{"compound": "bare Cu2O(111)", "system": "surface Cu atom (bonded to O, and to Cl of the adsorbate; 0.6 Å below the adsorbate-free surface's top heavy atom) beside reacted Si2Cl6 (split into Cl4Si2 (on Cu and O) and 2 × Cl (on Cu)), coverage 0.81 per nm²", "method": "r2SCAN+rVV10", "remark": "another termination may be more stable; the surface is metastable, as it has a lower form; other products may be lower", "copper–oxygen bond length [Å]": 1.90, "Cu–Cl bond length to the adsorbate [Å]": 2.23}